PBEsol predicts that perovskite CaTiO3 with 1 La for Ca and 1 Ga for Ti in 8 formula units (one quasi-random cell, stress-free) (remark: not checked against measurements) has an energy measured from the phase-separated perovskites 0.875 CaTiO3 + 0.125 LaGaO3 of 8.0 meV per formula unit.